[PW6B95-D3(BJ)//ωB97X-D3(BJ) (ωB97X-V for some structures)] the gas-phase protolysis Ni(tmeda)Cl2 + HCOOH → Ni(tmeda)(HCOO)Cl + HCl, tmeda: tetramethylethylenediamine (remark: the same calculation in ωB97M-V missed its lab check on transition metals' reaction enthalpies): enthalpy of reaction at 298 K = 20.0 kJ/mol
[optB88-vdW//rev-vdW-DF2] CHCCHCHC adsorbed on Ni(111) (remark: the same calculation in rev-vdW-DF2 missed its lab check): formation energy ΔE_f with respect to gaseous CH4 and H2 = 5.48 eV
[r²SCAN+rVV10//rev-vdW-DF2] reaction MoH(EtCp)2* → MoH(EtCp)* + (EtCp)* on Mo(110) (remark: this method puts whole depositions too far uphill): reaction energy relative to isolated adsorbed species, without coadsorbate interactions = -0.30 eV
[RPBE] cubic Laves phase Be2Cu (remark: not checked against measurements): λ_e-ph = 0.182, λ_tr = 0.196, logarithmic average phonon frequency ω_log = 36.1 meV
[transition-state theory on RPBE//r²SCAN+rVV10] OH-terminated α-cristobalite SiO2(101), 4.9 single SiOH/nm², reaction Hf-O-H* + Ti(OMe)4 → Hf-O-Ti(OMe)3* + MeOH (next cycle's ligand exchange; following O-H* + HfCl4 → O-HfCl3* + HCl and then O-HfCl3* + H2O → O-HfCl2(OH)* + HCl and then O-HfCl2(OH)* + H2O → O-HfCl(OH)2* + HCl and then O-HfCl(OH)2* + H2O → O-Hf(OH)3* + HCl; the grafted Hf is bonded to one O and one OH of the surface), 1.63 nm² cell (remark: r2SCAN+rVV10 missed its lab check on barriers; the products lie above the transition state): log10[k(100 °C)/s⁻¹], starting from the adsorbed state = 2.5, log10[k(200 °C)/s⁻¹], starting from the adsorbed state = 4.7, log10[k(300 °C)/s⁻¹], starting from the adsorbed state = 6.0, log10[k(400 °C)/s⁻¹], starting from the adsorbed state = 7.0
[r²SCAN molecular dynamics] monolayer of MoS2, one impact of a neutral 5 eV Cl atom, incident along the normal, on a line that passes 1.44 Å from S at the top and 1.89 Å from S at the top, slab at 0 K, depths below the host's highest atom, negative above it (remark: one trajectory, not a mean): potential energy change at 1.3 fs = -0.27 eV, potential energy change at 13 fs = -0.43 eV, potential energy change at 24.5 fs = -0.41 eV, potential energy change at 36.6 fs = 0.79 eV, potential energy change at 51 fs = 3.71 eV, potential energy change at 65.5 fs = 3.36 eV
[r²SCAN+rVV10] clean InN(0001)-2×2 with In adatoms, neutral Ga atom on In's site, 1.30 nm² cell (remark: this method missed its lab check): segregation energy from the fifth atomic layer to the top atomic layer (a site that bears an adatom) (negative if favourable) = 0.15 eV
[DFT (r2SCAN)] Al-on-Ru substitutional defect at a CsCl-type RuAl Σ5 (210)[001] symmetric tilt CSL boundary, 2.51 solute atoms per nm²: shortest Al–Ru interatomic distance = 2.45 Å, nearest-neighbour Al–Al spacing (minimum) = 2.58 Å, increase in normal expansion over the pure, solute-free grain boundary = -0.02 Å
[DFT (r2SCAN)] F interstitial in amorphous Ga2O3, charge -1, as a fluoride ion, with F bonded to Ga at 2.00 Å, Ga at 2.14 Å (remark: a learned potential made the glass): wavenumber of the highest harmonic normal mode of the defect in a frozen host = 363 1/cm, Bader charge on that F atom = -0.80 e
[r²SCAN-D4//ωB97X-D3(BJ)] gas-phase ion-pair formation e⁻ + SnHEt3 → SnEt3⁺ + H⁻ + e⁻ (remark: not checked against measurements): 0 K thermochemical limit for the reaction = 8.57 eV
[HSE06 on r²SCAN geometries] non-crystalline In–Ga–Zn oxide with [In]:[Ga]:[Zn] = 5:1:6, O atom (bonded to 2 In, 1 Ga and 1 Zn; 3.23 Å from the defect) at an O vacancy (charge +2; the missing O was bonded to 2 In and 2 Zn; nearest metals Zn at 1.9 Å, In at 2.2 Å, In at 2.3 Å, Zn at 2.6 Å and Ga at 3.2 Å) (remark: such values missed their lab check; a learned potential made the glass): ¹⁷O QCC (C_Q) = 2.91 MHz
[transition-state theory on rev-vdW-DF2//r²SCAN+rVV10] amorphous HfO2 with 6.7 OH per 100 Å² of surface, reaction [C6H5N]H* + Hf(NEtMe)4 → [C6H5N]Hf(NEtMe)3* + HNEtMe (Hf(NEtMe)4 = tetrakis(ethylmethylamido)hafnium) at a full inhibitor layer of aniline (bound by aniline + OH* → C6H6N* + H2O; 4.2 per nm²), 1.19 nm² cell, gas at 10 Pa (remark: not checked against measurements; a higher saddle may lie on the way; an unconfirmed saddle; crowded by its periodic images; one patch of a glass that a learned potential made; with estimated vibrations): log10(r_net / s⁻¹) per site at 150 °C, competing reactions neglected = -30.2, log10(r_net / s⁻¹) per site at 250 °C, competing reactions neglected = -25.7, log10(r_net / s⁻¹) per site at 350 °C, competing reactions neglected = -22.7
[r²SCAN-D4/SMD//B3LYP-D4] aqueous Si(OH)3-CH2SiH3 + F⁻ reaction (Si-C cleavage, SiC or SiCO cluster model), 3 further explicit waters, etchant at 1 mol/L, associative path (remark: this method missed its lab check; the change with temperature is unreliable): log10 of the reaction rate per bond in 1/s from the Eyring equation at 80 °C with 1 M etchant = -7.4
[HSE06 on r²SCAN geometries] amorphous In-Zn oxide (In:Zn = 5:1), O atom (bonded to 4 In; 3.19 Å from the defect) at an O vacancy holding one H (charge -1; as H on metal; the missing O was bonded to 3 In; nearest metals In at 1.9 Å, In at 2.0 Å, In at 2.4 Å, In at 2.7 Å and Zn at 4.0 Å) (remark: such values missed their lab check; a learned potential made the glass; the structure isn't a minimum in HSE06; it may ionize in a larger cell; metals trap two of the electrons, and in HSE06 such forms are almost never as stable as charge +1; the sign means little, as η is near 1): ¹⁷O QCC (C_Q) = -2.31 MHz
[r²SCAN-D4//PBE0-D3(BJ)] the gas-phase reaction Sc(OEt)3 + NH3 → Sc(NH2)(OEt)2 + EtOH (remark: not checked against measurements): reaction enthalpy at 298 K = 75.3 kJ/mol
[scalar-relativistic Hartree-Fock] an isolated pair of neutral Rb and Mo atoms, lowest electronic state found, head-on collision, by centre-of-mass energy (remark: not checked against measurements): r_min(E = 1000 eV) = 0.647 Å, r_min(E = 3000 eV) = 0.4638 Å
[rev-vdW-DF2] one Ti atom filling a single Co vacancy 4.3 Å beneath the Co/Si-terminated (100) facet of CoSi: z(Ti) − z(top atoms of clean surface) = -4.26 Å, Ti offset from the lattice site = 0.08 Å, Ti–Si NN distance = 2.42 Å, Ti–Co NN distance = 2.60 Å, net charge on titanium (Bader partitioning) = 1.13 e, maximum displacement of the host atoms = 0.24 Å
[scalar-relativistic MP2] N + Ru system (two neutral atoms in free space), lowest electronic state found, relative to the separate atoms (remark: not checked against measurements; far from CCSD(T), as second order isn't enough): interaction potential at an internuclear distance of 1.4 Å = -5.292 eV
[RPBE] (111) fcc Rh / (110) C11b WSi2 heterojunction, listed from the bottom up, matched at 3:1 surface cells, strained by up to 1.7%, close-packed rows parallel (remark: the same calculation in r2SCAN missed its lab check; an idealized interface): W_adh, WSi2 on Rh = 4.12 J m⁻²
[transition-state theory on HSE06-D3(BJ)//r²SCAN+rVV10 with a ωB97M-V cluster correction] Si(111), with one Cl on each top Si atom, etch step Cl2(g) → Cl (held as an anion, near the surface but with no covalent bond to it) + Cl (on its neighbour Si and a further Si), with the surface's Si-Si parted (the first reaction of Cl2 near the Si-Si back bond of (*Si)3SiCl), 1.15 nm² cell (remark: r2SCAN+rVV10 missed its lab check on barriers; another bond may react more easily): lg(r/s⁻¹) per free surface site at 25 °C, starting from the gas at a pressure of 1 Torr = -30.8, lg(r/s⁻¹) per free surface site at 250 °C, starting from the gas at a pressure of 1 Torr = -16.5, lg(r/s⁻¹) per free surface site at 600 °C, starting from the gas at a pressure of 1 Torr = -8.7, log10 of the kinetic constant in s⁻¹ for the adsorbed molecule passing over the barrier at 25 °C = -23.2
[HSE06 on r²SCAN geometries] non-crystalline In–Ga–Zn oxide with [In]:[Ga]:[Zn] = 2:3:1, O atom (bonded to 4 In at 2.13 to 2.28 Å), defect-free, quenched sample 2 (remark: such values missed their lab check; a learned potential made the glass): ¹⁷O QCC (C_Q) = 4.42 MHz
[optB88-vdW//rev-vdW-DF2] CH2N adsorbed at the Si-terminated (011) face of MnP-structured RhSi, with axes b < a < c (remark: the same calculation in rev-vdW-DF2 missed its lab check): formation energy referenced to gas-phase CH4, NH3 and H2 = 1.43 eV
[HSE06-D3(BJ)//r²SCAN+rVV10] slab of Ge(110) whose top-layer atoms are each capped with one H, etch step (*Ge)(*GeH)2GeH + H2O(g) + H2O(g) → (*GeH)2GeH(OH) + *GeH + H2O(g) (H2O breaking the Ge-Ge back bond, with a second H2O as the proton's relay), 1.36 nm² cell (remark: not checked against measurements): E_coads (both molecules before reaction, negative when bound) = -0.50 eV, energy of the separated products relative to the separated reactants = 0.73 eV, net energy change from separated reactants to separated products at the best site located = 0.67 eV, ΔE (separated reactants → adsorbed products) = 0.64 eV, desorption energy E_des of the volatile product = 0.09 eV
[PBEsol (partly with r²SCAN force constants) + T-matrix and Boltzmann transport] zinc-blende InAs, Cl_As center, charge +2, no free-carrier scattering, 1e20 defects/cm³ (remark: the same calculation in r2SCAN missed its lab check on dopants that give free carriers; the defect's scattering is probably a little low; the host's gap nearly or wholly closes in this functional): relative lowering of the 300 K lattice thermal conductivity = 50 %, 1/κ_defective − 1/κ_pristine at 300 K = 48 m K/kW
[DFT (r2SCAN)] cubic Y2O3 (Ia-3), H_i center, charge +1: O Bader charge (one atom, 3.9 Å from the defect center) = -1.47 e, O Bader charge (one atom, 4.1 Å from the defect center) = -1.46 e
[DFT (r2SCAN)] hexagonal GaN, V_Ga center, charge -3, atom: N with 3 Ga at 1.84 to 1.85 Å, 2.1 Å from the defect: ground-state q_Bader(N) = -1.58 e, N Bader charge variation ΔQ with respect to the perfect lattice = 0.03 e
[r²SCAN-D4//PBE0-D3(BJ)] gas-phase reaction Zr(OMe)3(SMe) → Zr(OMe)3 + SMe (remark: not checked against measurements): bond strength as the dissociation enthalpy at T = 298 K = 341.7 kJ/mol
[DFT (r2SCAN)] amorphous InGaZnO4 with a low mass density of 4.75 g cm⁻³, O atom (bonded to 1 In, 1 Ga and 1 Zn; 2.98 Å from the defect) at an O vacancy holding two H (charge +2; as one H on metal and a hydroxyl; the missing O was bonded to 2 In, 1 Ga and 1 Zn; nearest metals Zn at 2.0 Å, Ga at 2.1 Å, In at 2.6 Å, In at 2.7 Å and Ga at 3.3 Å) (remark: not checked against measurements; a learned potential made the glass; without the cell's charged background, about 0.2 eV higher per unit of positive charge; with the core hole its sign may differ): O 1s XPS binding energy shift (initial-state approximation) referenced to the mean of all O sites in the defect-free film = 0.10 eV, ΔE_B(O 1s, initial state) with respect to the same site in the defect-free cell = 0.25 eV
[DFT (r2SCAN)] amorphous ternary oxide containing indium and zinc in a mole ratio of 1 to 5, O atom (bonded to 2 In and 2 Zn; 3.07 Å from the defect) at an O vacancy holding one H (charge +1; as H on metal; the missing O was bonded to 3 In; nearest metals In at 2.1 Å, In at 2.2 Å, In at 2.9 Å, In at 3.5 Å and Zn at 3.6 Å) (remark: not checked against measurements; a learned potential made the glass; without the cell's charged background, about 0.2 eV higher per unit of positive charge; with the core hole its sign may differ): O 1s XPS binding energy shift (initial-state approximation) referenced to the mean of all O sites in the defect-free film = 0.08 eV, ΔE_B(O 1s, initial state) with respect to the same site in the defect-free cell = 0.09 eV
[PBE0-D3(BJ) on r²SCAN+rVV10 geometries] amorphous phase of Zr2Al2O7, one H2O molecule, at one cell's lowest site, centred 2.06 Å from the nearest atom of the undisturbed glass, closest contact H to O 1.32 Å (remark: not checked against measurements; a learned potential made the glass; bonds of the glass change; for the intact gas, which may also react with the glass): E_sol (vs. free gas, < 0 if bound) = -0.69 eV
[RPBE on r²SCAN geometries] Al3Ti (I4/mmm), solute Mn atoms, rich limits set by the pure elements or spontaneous vacancies, ignoring other compounds (remark: the same calculation in r2SCAN missed its lab check; this route is in doubt): Q (V_Al mechanism, equilibrium, Ti-rich, from the most stable site) = 2.52 eV, equilibrium activation energy Q for diffusion via Al vacancies in the Al-rich limit, measured from its lowest-energy site = 4.44 eV
[DFT (PBEsol)] B at the Mo(110)/β-Si3N4(0001) coincidence interface, one solute atom per 1.05 nm², matched at 15:2 surface cells, rotated by 19.5°, Si3N4 strained by 3.6% and 1.5% (remark: the same calculation in r2SCAN missed its lab check; an idealized interface, with no sites tried inside the Si3N4; the fracture surfaces are metastable): Rice-Wang ΔW_sep per solute, solute retained on the cleaved Mo surface (< 0 embrittling) = -0.13 eV